DFT results

compound & space group & case & theory & result \\
\hline
MgCdCo2Ni2In2 & P-4m2 & at 2 GPa & DFT (PBEsol) & density of states within about 0.2 eV of the Fermi level 0.638 states/eV per atom; spin polarisation near the Fermi level 8.50 %; largest spin moment on one atom 0.401 μB; magnetocrystalline anisotropy (positive for an easy axis) -0.006 meV/atom; magnetocrystalline anisotropy per volume (positive for an easy axis) -0.069 MJ/m³; orbital moment of the most magnetic element 0.039 μB \\
Pd4Ti3 & I4/mmm & - & DFT (r2SCAN) & density of states within about 0.2 eV of the Fermi level 0.906 states/eV per atom \\